Computed values

Q: What does r2SCAN on r2SCAN+rVV10 geometries give for a surface Si atom (bonded to 3 Si, and to Cl of the adsorbate; 1.2 Å below the adsorbate-free surface's top heavy atom) beside reacted MoO2Cl2 (split into ClMoO2 (on Si) and Cl (on Si)) on bare Si(111), with adatoms and rest atoms (2×2) (coverage 0.65 per nm²) (remark: the real surface's full reconstruction is left out; other products may be lower; less sure, as electrons probably drifted into a level that the hole pulls down)?
A: The final-state Bader charge of Si, including the core-hole charge is -0.63 e.